- low quartz (SiO2), defect pair of substitutional C on the Si site and the O vacancy (CSi–VO), charge -1, spin 1/2, about C1 symmetry, nucleus: O with 1 C at 1.35 Å and 1 Si at 1.69 Å, 1.35 Å from the atom with the most spin: HSE06 isotropic ¹⁷O hyperfine constant A_iso -29.0 MHz, axial component of the ¹⁷O hyperfine tensor, (A∥ − A_iso)/2 -18.4 MHz, eQV_zz/h at the ¹⁷O nucleus -9.16 MHz, η 0.30, spin density integrated over the atom's Voronoi cell 0.098 electrons, Ns↑ − Ns↓ in the atom's PAW sphere 0.003 electrons
- a-Al2O3 (7.2 OH/nm²), MoCl5 adsorbed on a full inhibitor layer of pyrrole (bound by pyrrole + OH* → C4H4N* + H2O; 2.7 per nm²), less one molecule per cell,, supercell area 1.11 nm², p_gas = 10 Pa: transition-state theory on optB88-vdW//r2SCAN+rVV10 (remark: not checked against measurements; one patch of a glass that a learned potential made; the slab has a lower form; with estimated vibrations) log10(θ) at adsorption-desorption equilibrium for the intact molecule, 400 °C, reactions ignored -0.5
- clean (111) surface of platinum, reaction C5H14NSi* + H2O → SiMe3(NMe2) + OH* at a full inhibitor layer of (dimethylamino)trimethylsilane (bound by SiMe3(NMe2) → SiC5H14N* + ½ H2; 1.8 per nm²), lateral cell area: 1.67 nm²: RPBE//r2SCAN+rVV10 (remark: r2SCAN+rVV10 missed its lab check on layers' densities and losses) activation barrier relative to the adsorbed state 1.61 eV, ΔE‡ relative to the separated reactants 1.81 eV, energy change of reaction from isolated reactants to adsorbed products 0.95 eV, ΔEr for non-interacting reactants going to non-interacting products -0.10 eV, byproduct desorption energy, E_des -1.05 eV
- Si–Si cleavage through HF-assisted water attack on Si(OH)3-SiH3 (a molecular model of silicon) in aqueous solution, 3 additional explicit water molecules, 1 M etchant, associative mechanism: PBE0-D3(BJ)/SMD//B3LYP-D4 (remark: this method missed its lab check) effective activation Gibbs energy at 25 °C (maximum rise above the lowest preceding minimum, reactants included) 101.9 kJ/mol, log₁₀(k_TST/s⁻¹) per bond (25 °C, [etchant] = 1 M) -5.1
- fluorite AuAl2(110) with a flat, clean surface, smallest surface unit cell: PBEsol with spin–orbit coupling + Boltzmann transport (remark: the same calculation in r2SCAN missed its lab check on pure metals; the bare face reconstructs in a wider cell) degree of diffuse electron scattering, 1 - p (0 when purely specular) 0.225, resistivity increase due to surface scattering times film thickness, per surface, for thick films, averaged over the direction of current flow 4.49 μΩ cm nm, surface-scattering contribution to the resistivity–thickness product per surface, thick-film limit, current along [1-10] 2.23 μΩ cm nm, surface-scattering contribution to the resistivity–thickness product per surface, thick-film limit, current along [001] 6.72 μΩ cm nm, 1 - p, unrelaxed (0 for a specular surface) 0.224, Δρ·d per surface, thick-film limit, p = 0 19.94 μΩ cm nm
- bare (100) face of TiN, reaction Ru(EtCp)2 → C14H17Ru* + H* (by C-H scission, on the surface's metal atoms; Ru(EtCp)2 = bis(ethylcyclopentadienyl)ruthenium) at a full inhibitor layer of trimethoxy(propyl)silane (bound by Si(nPr)(OMe)3 → SiC5H13O2* + CH3O*; 1.7 per nm²), lateral cell area: 1.78 nm²: optB88-vdW//r2SCAN+rVV10 (remark: not checked against measurements; other bonds change too) energy change of reaction from isolated reactants to adsorbed products 1.37 eV
- intermediate in the aqueous cleavage of the Ge-O bond of GeH(GeH3)2-OH (a cluster model of germanium) by HCl, 3 further explicit waters, etchant at 1 mol/L, its parts already together, associative path; at this point: adduct: B3LYP-D4/C-PCM length of the Ge–O bond to the leaving group 2.496 Å, Ge-Cl bond length (entering group) 2.393 Å, angle θ between the newly formed bond and the bond to the leaving group (LG) 178 deg
- C (space group Fd-3m, no. 227), substitutional Al (AlC), net spin moment: 1 μB for charge 0, 0 μB for charge -1: HISS (remark: such values missed their lab check) vertical transition energy for radiative electron capture, initial charge state 0 4.61 eV, vertical photoionisation energy for electron release from charge state -1 5.20 eV, vertical luminescence energy for valence-band hole capture, initial defect charge -1 0.82 eV, Franck-Condon photoionization energy for hole release from charge 0 1.41 eV
- decomposition of adsorbed SiI3N(C(CH3)(NCH3))(CH3) to adsorbed N,N'-dimethylacetamidinate and adsorbed SiI3 over Si-terminated CoSi2(111), Me-amd: N,N'-dimethylacetamidinate: r2SCAN+rVV10//rev-vdW-DF2 (remark: not checked against measurements; a lower, chelated state may have been missed) ΔE_rxn (species adsorbed separately) -1.84 eV
- gaseous PO(OH)⁺, doublet, cation of: hydroxooxophosphorus: ωB97X-D3(BJ) center-to-ligand d_min(P–O) 1.451 Å, maximum centre-to-ligand P–O distance 1.540 Å, oxygen–phosphorus–oxygen angle 121 deg
- monoclinic Ga2O3, substitutional Ni on the Ga site (NiGa), 4i Wyckoff site, 6 O neighbours, mean distance 2.00 Å, most favourable growth conditions, Δμ_Ni = -1.6 eV and Δμ_Ga = -3.57 eV relative to the elemental phases: r2SCAN with HSE06 band edges (remark: not checked against measurements) ΔEf(q = +1) with the Fermi energy at the VBM -0.57 eV, ΔEf(q = 0) with the Fermi energy at the VBM 1.06 eV, ΔEf(q = -1) with the Fermi energy at the VBM 3.33 eV, formation energy (EF = Eg/2) 1.06 eV
- wurtzite AlN, aluminum–nitrogen divacancy (VAl–VN), charge +3, spin 3/2, about Cs symmetry, nucleus: N with 4 Al at 1.89 Å, 2.88 Å from the atom with the most spin, mean of 2 alike: HSE06 (remark: a state with opposed spins is lower; the ground state is unsure) isotropic hyperfine parameter A_iso of ¹⁴N 1.26 MHz, nitrogen-14 anisotropic hyperfine parameter (A∥ − a)/2 0.87 MHz, ¹⁴N nuclear quadrupole coupling constant 0.21 MHz, η 0.51, spin density integrated over the atom's Voronoi cell 0.044 electrons, Ns↑ − Ns↓ in the atom's PAW sphere 0.002 electrons